{"compound": "CaCuSn4", "space_group": "Cmcm", "method": "r2SCAN meta-GGA", "distance between the nearest copper and tin atoms [Å]": 2.63, "NN Sn–Sn separation [Å]": 3.11, "distance between the nearest calcium and tin atoms [Å]": 3.29}
{"compound": "CaYMn2O6", "space_group": "Pmn21", "method": "r2SCAN+U", "net magnetic moment μ [μ_B/atom]": 0.70}
{"compound": "C16H14ClNO3S", "space_group": "P1", "method": "r2SCAN+rVV10", "hole eff. mass (3° from a) [m₀]": 9.0, "valence-band hole effective mass at an angle of 18° to c [m₀]": 24}
{"compound": "Y3GeTe2", "space_group": "Immm", "method": "r2SCAN+rVV10", "free-carrier plasma frequency [eV]": 3.64, "root-mean-square Fermi velocity [×10⁵ m/s]": 6.73, "product of electrical resistivity ρ and carrier mean free path λ [×10⁻¹⁶ Ω m²]": 25.5, "ħω_p,min [eV]": 3.40, "Drude plasma energy (maximum over directions) [eV]": 4.03, "ρλ along the most favorable axis [×10⁻¹⁶ Ω m²]": 22.0}
{"compound": "Cu2MoSe4", "space_group": "I-42m", "method": "r2SCAN+rVV10", "electron effective mass [m₀]": 1.60}
{"compound": "BaRu2Sn2B", "space_group": "P4/mmm", "method": "r2SCAN meta-GGA", "B quadrupolar coupling constant C_Q (absolute value) [MHz]": 1.98, "position of the highest-frequency peak in the boron NQR spectrum [MHz]": 0.990}
{"compound": "K3Pu3VS8", "space_group": "R-3m", "method": "r2SCAN+rVV10", "N(E_F) with SOC [per eV per atom]": 0.67}
{"compound": "Na2TlTiBr6", "space_group": "P1", "method": "r2SCAN+U+rVV10", "magnitude of the spin contribution to the titanium magnetic moment in the presence of SOC [Bohr magnetons]": 0.89, "total spin magnetic moment with spin-orbit coupling [μB per formula unit]": 1.00}
{"compound": "Sr2Ni2Zn3", "space_group": "C2/m", "method": "r2SCAN meta-GGA", "σ_abs/V for a small spherical nanoparticle in water at λ = 400–700 nm [μm²/μm³]": 23, "σ_abs/V for a small spherical nanoparticle in water at λ = 700–1350 nm [μm²/μm³]": 7.1}
{"compound": "RbVBr3", "space_group": "P63/mmc", "method": "r2SCAN+U+rVV10", "electric field gradient V_zz at Rb [×10²¹ V/m²]": 1.49, "quadrupole asymmetry parameter for rubidium": 0.00, "Rb quadrupolar coupling constant C_Q (absolute value) [MHz]": 4.80, "position of the highest-frequency peak in the rubidium NQR spectrum [MHz]": 2.40, "electric field gradient V_zz at V [×10²¹ V/m²]": -0.26, "quadrupole asymmetry parameter for vanadium": 0.03}
{"compound": "La5Cu19P12", "space_group": "P-62m", "method": "r2SCAN meta-GGA", "average partial charge on lanthanum by Bader partitioning [e]": 1.59, "average partial charge on copper by Bader partitioning [e]": 0.21, "average partial charge on phosphorus by Bader partitioning [e]": -0.99}
{"compound": "Na2Ca3B5O8(SO4)2(OH)2Cl", "space_group": "C2/c", "method": "r2SCAN meta-GGA", "H quadrupolar coupling constant C_Q (absolute value) [MHz]": 0.273, "position of the highest-frequency peak in the hydrogen NQR spectrum [MHz]": 0.210, "electric field gradient V_zz at S [×10²¹ V/m²]": 1.33, "quadrupole asymmetry parameter for sulfur": 0.75, "S quadrupolar coupling constant C_Q (absolute value) [MHz]": 2.23, "position of the highest-frequency peak in the sulfur NQR spectrum [MHz]": 1.21}
{"compound": "Na2CdGeS4", "space_group": "I-4", "method": "HSE06 hybrid DFT", "calculated energy gap [eV]": 3.41}
{"compound": "A-site-ordered perovskite Cu3Mn4ThO12", "method": "r2SCAN+U", "site-resolved magnetic moment (Cu) [Bohr magnetons]": -0.66, "site-resolved magnetic moment (Mn) [Bohr magnetons]": 3.12, "site-resolved magnetic moment (O) [Bohr magnetons]": -0.10}
{"compound": "AcHF4", "space_group": "Cmcm", "method": "r2SCAN meta-GGA", "volume per atom [Å^3/atom]": 16.0}
{"compound": "Zr2Nb2Rh", "space_group": "I4/mmm", "method": "r2SCAN meta-GGA", "Nb quadrupolar coupling constant C_Q (absolute value) [MHz]": 53.5, "position of the highest-frequency peak in the niobium NQR spectrum [MHz]": 8.92, "electric field gradient V_zz at Rh [×10²¹ V/m²]": -5.56, "quadrupole asymmetry parameter for rhodium": 0.00}